Calculated properties

Compound  Space group  System  Method  Hole mass (harmonic mean over directions) [m_e]  Shear modulus (Hill average) [GPa]  Young's modulus (Hill average) [GPa]  Elastic constant C11 [GPa]  Elastic constant C12 [GPa]
Ca₃SeTe₂  P3̄m1, trigonal  lattice fixed to that of Ca₃STe₂  r2SCAN  0.369  31.68  78.67  90.14  26.95